Calculated properties

PBEsol run on ThMnSi (space group Pnma, #62) finished: magnetisation μ_0M calculated with the PBEsol functional = 0.00 T